r²SCAN+rVV10 gives the reaction Si-C + H2 → Si-H + H-C of one molecule with one Si-C bond in amorphous SiCN:H dielectric whose H atomic fraction is 39% (represented by Si36N22C28H54) (scissile bond of 1.92 Å chosen to give a low-energy transition structure, attacked Si center bearing 2 N and 2 C, departing C bearing 1 H and 3 Si, angled 93°, 102° and 146° from that bond) (remark: this method missed its lab check on reaction energies; the glass is a bond-switching model) a free energy of reaction (each gas at 1 bar, 25 °C) of 0.26 eV, a free energy of reaction (each gas at 1 bar, 400 °C) of 0.76 eV and a free energy of reaction (each gas at 1 bar, 900 °C) of 1.44 eV.
scalar-relativistic MP2 gives a pair of neutral Fe and La atoms in vacuum (lowest-lying state found, classical elastic scattering, repulsive part of the interaction, vs. relative kinetic energy) (remark: not checked against measurements; less sure, as one determinant describes the pair poorly; far from CCSD(T), as second order isn't enough) a momentum-transfer cross section (at 100 eV) of 3.97 Å², a momentum-transfer cross section (at 300 eV) of 2.65 Å² and a momentum-transfer cross section (at 1000 eV) of 1.52 Å².
optB88-vdW//rev-vdW-DF2 predicts that the reaction CH3CO* → CH3* + CO* on Pt(111) (remark: not checked against measurements) has a reaction energy (each species adsorbed separately) of -0.52 eV.
DLPNO-CCSD(T)/CBS//B3LYP-D4 plus ωB97M-V/SMD solvation with no outer waters gives the complexation of aqueous [TaO(OH)3(H2O)2] by NH3 to form [TaO(NH3)(OH)3(H2O)] with loss of H2O (remark: not checked against measurements, and ωB97M-V/SMD's mean absolute error on binding constants is 8.1 log units) a log10 of the equilibrium constant at 25 °C of 3.9.
r²SCAN+rVV10 predicts that one H2O molecule in amorphous Zr2Al2O7 (at one cell's lowest site, centred 2.06 Å from the nearest atom of the undisturbed glass, closest contact H to O 1.32 Å, at rest) (remark: a learned potential made the glass; bonds of the glass change; for the intact gas, which may also react with the glass) has a harmonic wavenumber of the guest with the glass held still (highest mode) of 3650 cm-1, a harmonic wavenumber of the guest with the glass held still (2nd highest mode) of 1680 cm-1, a harmonic wavenumber of the guest with the glass held still (3rd highest mode) of 1440 cm-1, a harmonic wavenumber of the guest with the glass held still (4th highest mode) of 1230 cm-1, a harmonic wavenumber of the guest with the glass held still (5th highest mode) of 820 cm-1 and a harmonic wavenumber of the guest with the glass held still (6th highest mode) of 740 cm-1.
PBEsol ΔSCF on r²SCAN+rVV10 geometries gives an In atom (in CH3In; bonded to C, and to Ta of the surface) of reacted InMe3 (split into CH3In (on Ta) and 2 × CH3 (on Ta)) on bare cubic TaN(100), distorted (coverage 0.65 per nm²) (remark: not checked against measurements; the thin slab distorts; the surface is metastable, as it has a lower form; the slab is probably too thin, so it may be 0.4 eV off; other products may be lower) a core-level In 3d5/2 binding-energy shift (relative to In bonded to 3 C in gaseous InMe3, after adding the adsorbate-free surface's work function) of -2.01 eV.
r²SCAN+rVV10 predicts that a free-standing α-Ga2O3(01-12) thin film (corundum, R-3c, 6 cation layers) (clean slab, indexed to a 5.0 × 5.0 × 13.4 Å bulk cell) (remark: not checked against measurements) has a surface stress along the cell's 4.99 Å edge (positive if tensile) of -0.05 N/m, a surface stress perpendicular to the cell's 4.99 Å edge (positive if tensile) of 1.66 N/m and a magnitude of the shear surface stress along the cell's 4.99 Å edge of 0.00 N/m.
binary-encounter-Bethe (BEB) theory on Hartree-Fock orbitals with an ωB97M-V threshold predicts that gaseous GaOF (name: fluorooxogallium) (remark: not checked against measurements) has a peak total electron-impact ionization cross section of 5.48 Å² and an electron energy at the peak of the ionization cross section of 98 eV.
r2SCAN gives Zn substituting for Ru at the Σ3 (112)[1-10] symmetric tilt grain boundary in CsCl-type RuAl (substituting on the most compressed Ru site, one solute atom per 0.87 nm²) (remark: not checked against measurements; the host has moments that may be an artifact) a segregation energy from a substitutional site in bulk RuAl (negative if bound) of 0.38 eV.
PBE0-D3(BJ) gives the gas-phase reaction RuOF2 → RuF2 + O (remark: not checked against measurements; a ground state's spin is unsure; spin-orbit coupling is treated only roughly) a reaction enthalpy at 298 K of 388.2 kJ/mol and a reaction entropy at 298 K and 1 bar of 126 J/(mol K).
transition-state theory on rev-vdW-DF2//r²SCAN+rVV10 predicts that the reaction O-H* + Ru(PhEt)(Et-chd) → O-Ru(Et-chd)(PhEt·H)* (Ru(PhEt)(Et-chd) = (1-ethyl-1,4-cyclohexadiene)(ethylbenzene)ruthenium) on hydroxylated monoclinic ZrO2(-111), with 4.5 bridging OH per nm² (1.33 nm² cell, gas at 10 Pa) (remark: this method missed its lab check on sticking probabilities; a higher saddle may lie on the way; a lower path may exist; the product can fall back, so it assumes a further step that takes 1 s; with estimated vibrations) has a log10 of the net rate per site in s⁻¹, ignoring competing reactions (150 °C) of -20.0, a log10 of the net rate per site in s⁻¹, ignoring competing reactions (250 °C) of -19.2, a log10 of the net rate per site in s⁻¹, ignoring competing reactions (350 °C) of -18.6 and a log10 of the net rate per site in s⁻¹, ignoring competing reactions (450 °C) of -18.1.
r2SCAN predicts that Ge (Fd-3m) with Tl on 0.781% of the Ge sites (3.4×10²⁰ cm⁻³) (periodic array of neutral dopants, at the undoped r2SCAN lattice, no spin-orbit coupling, conduction band edge taken at L) (remark: the same calculation in HSE06 missed its lab check) has a rise of the absorption edge of 0.334 eV, an optical effective mass of the holes of 0.277 m_e and a unscreened plasma energy of 1.30 eV.
ωB97M-V//PBE0-D3(BJ) predicts that the gas-phase reaction TiCl3(NEtMe) → TiCl2(NEtMe) + Cl has a bond dissociation enthalpy at 298 K of 386.7 kJ/mol, a Gibbs energy of reaction at 298 K and 1 bar of 344 kJ/mol, a Gibbs energy of reaction at 500 K and 1 bar of 314 kJ/mol and a Gibbs energy of reaction at 700 K and 1 bar of 285 kJ/mol.
transition-state theory with Eckart tunneling on PW6B95-D3(BJ)//ωB97X-D3(BJ) gives the gas-phase reaction Si(CH3)3(N(CH3)2) + cyclo[NHSiH2NHSiH2] → Si(CH3)3(NHSiH2NHSiH2N(CH3)2) (second reactant: a molecular model of a silazane ring of two Si; surface modeled: silicon nitride) (remark: not checked against measurements; a structure keeps a stray imaginary mode) a log10 of the rate constant in cm³ molecule⁻¹ s⁻¹ (100 °C, high-pressure limit) of -23.8, a log10 of the rate constant in cm³ molecule⁻¹ s⁻¹ (200 °C, high-pressure limit) of -22.4, a log10 of the rate constant in cm³ molecule⁻¹ s⁻¹ (300 °C, high-pressure limit) of -21.5 and a log10 of the rate constant in cm³ molecule⁻¹ s⁻¹ (400 °C, high-pressure limit) of -20.8.
r²SCAN + a Boltzmann size-effect model predicts that SnP (I4mm) ((100) top surface, current in that plane and perpendicular to [010], single crystal with fully diffuse surfaces) (remark: not checked against measurements; its bulk resistivity comes from a calculation that missed its lab check) has a thin-film resistivity at 295 K (5 nm thick) of 182 μΩ cm, a thin-film resistivity at 295 K (10 nm thick) of 116 μΩ cm and a thin-film resistivity at 295 K (20 nm thick) of 81.4 μΩ cm.
DD-r²SCAN predicts that Sc(In) in bixbyite indium(III) oxide (In sublattice position coordinated by 6 O atoms, mean separation 2.19 Å, total spin magnetization 1 μB (charge state +1), 0 μB (charge state 0)) (remark: the host itself traps this carrier about as well) has a transition level above valence band (+1/0) of 0.68 eV and a transition level below conduction band (+1/0) of 2.84 eV.